Calculated properties

## monoclinic Mg₂Ag₃ in P2/m
DFT (r2SCAN) results
volume: 18.0 Å^3/atom

## beta-dimagnesium silicide
HSEsol results
net magnetization: 0.00 μB per atom